[harmonic transition-state theory on rev-vdW-DF2] the reaction MoH2(EtCp)2* → MoH2(cyclo[C(CHCH3)CHCHCHCH])(EtCp)* + H* on Mo(110) precovered with 9.1 NH per nm², 1.75 nm² cell (remark: this method missed its lab check on clean surfaces' barriers; the layer has a lower arrangement that the search missed; the layer rearranges into a higher form than its reference, and a lower one may exist; may be too fast, as any rise to the separated fragments isn't counted): log10 of the reaction probability per collision from the gas (300 °C, if the layer doesn't block it) = 0.0
[harmonic transition-state theory on RPBE//rev-vdW-DF2] reaction Ru(cymene)(chd)* → Ru(cyclo[C(CH(CH2)(CH3))CHCHC(CH3)CHCH])(chd)* + H* on Ru(10-15) precovered with 5.9 O per nm², 1.69 nm² cell, chd: 1,3-cyclohexadiene, cymene: p-cymene (remark: the layer rearranges into a higher form than its reference, and a lower one may exist; the search may have missed a lower arrangement of the layer; may be too fast, as any rise to the separated fragments isn't counted): log10 of the reaction probability per collision from the gas (300 °C, if the layer doesn't block it) = -20.9
[harmonic transition-state theory on optB88-vdW//rev-vdW-DF2] the reaction Ir(acac)3* → Ir(acac)2* + acac* on Ir(211) precovered with 5.5 H per nm², 1.82 nm² cell, acac: acetylacetonate (remark: the same calculation in rev-vdW-DF2 missed its lab check on clean surfaces' barriers; any barrier to entering the layer is left out; DFT didn't follow the whole path; may be too fast, as any rise to the separated fragments isn't counted): log10 of the reaction probability per collision from the gas (300 °C, if the layer doesn't block it) = -0.2